First-principles data

clean TiN(100) surface, ordered monolayer of the amine C10H6F17N (R-NH2 → RNH2*, R = 1H,1H,2H,2H-perfluorodecyl), 3.2 molecules per square nanometre, with 2 in the computational cell
functional: r2SCAN+rVV10 on rev-vdW-DF2 geometries
remark: not checked against measurements
reaction energy per molecule (from the uncoated surface and the gas, negative if favourable): -1.84 eV
work function of the uncoated surface: 2.79 eV

N₂ on the (110) surface of molybdenum precovered with 3.6 PF₃ species per nm², periodic surface cell of 1.12 square nanometres
functional: rev-vdW-DF2
remark: this method missed its lab check on clean surfaces
adsorption energy (negative if bound): -1.55 eV
change in adsorption energy from the clean surface (positive if weaker): 0.05 eV

alpha-Al2O3 in R-3c, interstitial Li, charge +1
functional: r2SCAN + T-matrix
remark: not checked against measurements; the defect's scattering is probably a little low; a charged defect's resonance can depend on the cell's size
lowest resonant phonon-scattering frequency (sharp or broad, from the scattering phase shifts): 11 THz

IrSi in Pnma, MnP-type structure, axes b < a < c, in tension along [010], other stresses relaxed
functional: r²SCAN
remark: past the first instability in r2SCAN
shortest Ir-Si distance (among the unstrained crystal's neighbours, at the highest stress): 2.43 Å
longest Ir-Si distance (among the unstrained crystal's neighbours, at the highest stress): 2.78 Å
shortest Si-Si distance (among the unstrained crystal's neighbours, at the highest stress): 2.94 Å
longest Si-Si distance (among the unstrained crystal's neighbours, at the highest stress): 2.94 Å
shortest Ir-Ir distance (among the unstrained crystal's neighbours, at the highest stress): 2.74 Å
longest Ir-Ir distance (among the unstrained crystal's neighbours, at the highest stress): 2.74 Å

ferroelectric TaLiO₃ in R3c, interstitial C atom (Cᵢ)
functional: r²SCAN
Bader charge of the C atom (defect charge -2): -0.66 e

zinc-blende InP in F-43m, O on P's site next to Si on In's site, charge +2, Cs symmetry, local vibrational mode: the 5th highest of 7 found about its light atoms, in a phonon gap
functional: r²SCAN
remark: its lab check passed, but had no case like this; the defect has a further local mode, which wasn't calculated
harmonic wavenumber: 260 cm-1
harmonic wavenumber (¹⁸O in place of ¹⁶O at the defect's O): 258 cm-1
harmonic wavenumber (³⁰Si in place of ²⁸Si at the defect's Si): 260 cm-1

amorphous Ta2O5, reaction Ta-O + H2S → Ta-SH + H-O of one molecule with one Ta-O bond, at one 1.87 Å bond picked as typical, with the attacked Ta bonded to 6 O, and the leaving O to 2 Ta at an angle of 135° to the bond, in the product
functional: r2SCAN+rVV10
remark: a learned potential made the glass; other bonds change too; the molecule splits at another bond first; the attacked bond doesn't fully break
distance from the attacked Ta to the leaving O: 2.08 Å
distance from the attacked Ta to the molecule's S: 2.64 Å
distance from the molecule's S to the transferred H: 2.41 Å
distance from the leaving O to the transferred H: 1.00 Å

bare θ-TaN(0001), ending in Ta, surface Ta atom (bonded to H and 3 N; level with the adsorbate-free surface's top heavy atom) beside reacted EtOH (split into C2H5O (on Ta) and H (on Ta)), surface coverage 1.12 nm⁻²
functional: RPBE ΔSCF on r2SCAN+rVV10 geometries
remark: its lab check passed, but had no case like this; the surface is metastable, as it has a lower form; other products may be lower
core-level Ta 4f7/2 binding-energy shift (relative to the substrate's own line): -0.81 eV

V_O with NH added near the HfO₂/Si(001) interface, depth 0.3 Å into a-HfO₂ above interface 1, the upper Si(001) face
functional: HSE06
remark: one site in one model; a lower structure may be missing; the passivant doesn't stay bonded at the defect; includes a wider rearrangement of the stack; its depth differs with its charge; not checked against measurements
binding energy (positive if bound) relative to a free NH radical (charge +2 before and after): 8.09 eV

Cl-covered Rh(100) at a coverage of 10.5 Cl atoms/nm², starting from the clean surface, in-plane supercell area: 1.15 nm2
functional: r2SCAN+rVV10
remark: its electronic state is in doubt; r2SCAN+rVV10's magnetism here may be an artefact
mean Bader charge before the modification (surface Rh bonded to 2 Cl of the added atoms): -0.04 e
mean Bader charge after the modification (surface Rh bonded to 2 Cl of the added atoms): 0.26 e
mean length of the intact back bonds to Rh before the modification (surface Rh bonded to 2 Cl of the added atoms): 2.650 Å
mean length of the intact back bonds to Rh after the modification (surface Rh bonded to 2 Cl of the added atoms): 2.673 Å

β-Ga₂O₃ in C2/m, Al–vacancy defect pair (Al_{Ga}–V_{O}), CN(O site) = 3 Ga at 1.91 Å on average, CN(Ga site) = 6 O at 2.00 Å on average, total moment 1 μ_B in the +1 charge state and 0 μ_B in the 0 charge state, using the metastable structure of the 0 charge state
functional: r²SCAN
remark: one charge is never the lowest (negative U); the pair isn't bound at some charges
mass-weighted displacement ΔQ between the charge states (+1/0): 5.16 amu^½ Å
largest displacement of an atom between the charge states (+1/0): 0.51 Å

isolated AlN(0001) slab of 7 cation planes built from the P6_3mc wurtzite phase, p(2×2), +P face capped with 3 OH⁻ and −P face with 3 H⁺, 1 Ga on Al sites per 33 Å², dopants in the top cation layer of the +P face
functional: LDA on r2SCAN+rVV10 geometries
remark: not checked against measurements
solution energy (taking up wurtzite GaN and giving off wurtzite AlN): 0.064 eV per Ga

amorphous multicomponent oxide with In, Ga and Zn cations in a mole ratio of 1:3:6, Zn atom (neighbours O at 1.81, 1.89 and 2.01 Å; nearest metal Zn at 2.70 Å; 2.38 Å from the defect) at an O vacancy (charge +2; the missing O was bonded to 4 Zn; nearest metals Zn at 2.4 Å, Zn at 2.8 Å, Zn at 3.0 Å, Zn at 3.1 Å and Ga at 3.6 Å)
functional: HSE06 ΔSCF on r2SCAN geometries
remark: not checked against measurements; a learned potential made the glass; includes a lasting rearrangement of the glass; without the cell's charged background, about 0.2 eV higher per unit of positive charge
core-level Zn 2p binding-energy shift (relative to its element's mean in the defect-free film): 1.42 eV

hydroxylated α-cristobalite SiO₂(101) (single silanols, 4.9 OH/nm²), reaction O-InMe2* + MeOH → O-InMe(OMe)* + CH4 (co-reactant's ligand exchange; following O-H* + InMe3 → O-InMe2* + CH4; the grafted In is bonded to one O and one OH of the surface), computational cell spanning 1.63 nm^2
functional: HSE06-D3(BJ)//r2SCAN+rVV10 with a CCSD(T) cluster correction
remark: r2SCAN+rVV10 missed its lab check on barriers
activation barrier (from the adsorbed state): 1.33 eV
transition-state energy (relative to the separated reactants): 0.47 eV
reverse barrier (from the adsorbed products): 1.55 eV

CH₃ adsorbed on the Si-terminated NbSi₂(101̄2) surface pre-covered by 16.9 Nb nm⁻², periodic surface cell of 1.53 square nanometres
functional: rev-vdW-DF2
remark: the surface itself rearranges; the layer rearranges into a lower form than its reference; an adsorbed state may be short-lived; the layer is metastable
shortest bond from adsorbate C to surface Nb: 2.46 Å
shortest bond from adsorbate H to surface Nb: 2.21 Å
longest C-H bond length within the adsorbate: 1.13 Å

gallium nitride (GaN) in P6₃mc, (101̄0) cleavage through a layer of interstitial Li, wurtzite, 1.51 Li atoms/nm² (1 per 4 primitive surface cells), charge-neutral supercell, cleavage across an interlayer spacing of 1.84 Å, both faces terminated by Ga and N, Li in the bulk before cleavage
functional: r²SCAN
Bader charge of Li: 0.85 e
shortest Li-N distance: 1.947 Å
expansion normal to the sheet: 0.08 Å